According to rev-vdW-DF2//r2SCAN+rVV10, the etch reaction CoF2(s) + 2 CH4(g) → Co(CH3)2(g) + 2 HF(g) of CoF₂(s) [P42/mnm] (remark: only r2SCAN+rVV10 has a lab check's verdict) has an overall reaction energy per atom removed of 5.26 eV.
At the HSE06 hybrid DFT level, a carbon-on-aluminum substitution adjacent to a lanthanum-on-aluminum substitution (C_Al–La_Al) in sapphire (Al₂O₃) (charge 0, spin 1/2, about C1 symmetry, nucleus: La with 10 O at 2.11 to 2.97 Å, part of the defect, 3.17 Å from the atom with the most spin) (remark: the isotropic part lacks core polarization) shows an eigenvalue of the ¹³⁹La hyperfine interaction tensor with the smallest absolute value of 2.26 MHz, a lanthanum-139 principal hyperfine constant A2 (second largest in magnitude) of 2.89 MHz and a largest-magnitude principal value of the ¹³⁹La hyperfine tensor of 7.91 MHz.
According to LAK on r2SCAN geometries, an O atom (bonded to 2 In, 1 Ga and 1 Zn; 2.86 Å from the defect) at interstitial H (charge -1; as H on metal; nearest metals In at 1.8 Å, In at 2.1 Å, In at 2.8 Å, Ga at 3.1 Å and In at 3.2 Å) in a-InGaZnO (In:Ga:Zn = 2:1:1) (remark: such values missed their lab check; a learned potential made the glass; usually not the lowest form at this charge) has a ¹⁷O quadrupolar coupling constant C_Q of -3.21 MHz.
According to HSE06-D3(BJ)//r2SCAN+rVV10 with a ωB97M-V cluster correction, the reaction N-H* + W(NtBu)2(NMe2)2 → N-W(NtBu)(NHtBu)(NMe2)2* (addition across a double bond) on β-Si₃N₄(0001) surface with 6.0 NH₂/nm² and 6.0 NH/nm² (computational cell spanning 1.50 nm^2) (remark: not checked against measurements) has a ΔE‡ relative to the adsorbed reactants of 1.99 eV, an energy of the activated complex with the isolated reactants taken as zero of 1.09 eV, an Ea,rev of 1.15 eV and an overall activation energy (maximum energy increase from any state to any later state) of 1.99 eV.